First-principles data

SCAN0 run on In₂AlGaS₄ (P1) (remark: doubtful: it includes the strain energy of another functional's geometry) finished: energy per atom referenced to the C2-ordered phase with 100% unlike pairs = -0.418 meV per atom